First-principles data

HfZr2NbO8 (Pmm2, no. 25), [001] axis strained uniaxially by -0.8% by DFT (PBE) → first-shell Hf bond distance (max.) 2.072 Å, mean strain normal to the load axis 0.083 %